RhNiCuZn(110) slab (space group F-43m), 8.2 Å thick film; DFT-PBEsol; magnetization M 0.2 Bohr magnetons per atom